Calculated properties

With GFN1-xTB (tight binding), we obtain for cubic gallium nitride (+1.2% biaxial strain in the (110) plane) an energy difference ΔE with respect to the unstrained lattice of 2.292 meV atom⁻¹ and an average in-plane stress (tensile positive) of 2.320 GPa.